Simulation summary

1. β-niobium hemicarbide: DFT (PBEsol) (remark: without LO-TO splitting) highest zone-center phonon frequency 663 cm⁻¹